Calculated properties

CuMg<sub>2</sub>Co<sub>3</sub>O<sub>8</sub> in R3m
functional: r2SCAN+U and HSE06
electronic permittivity: 10.2
ionic permittivity: 4.29
refractive index: 3.20
birefringence: 1.273
reflectance below the gap: 0.274
electronic polarisability: 24.2 Å³ per formula unit

Ag<sub>3</sub>PtF<sub>7</sub> in Cm
functional: HSE
electronic permittivity: 3.09
refractive index: 1.76
birefringence: 0.065
reflectance below the gap: 0.075
electronic polarisability: 15.6 Å³ per formula unit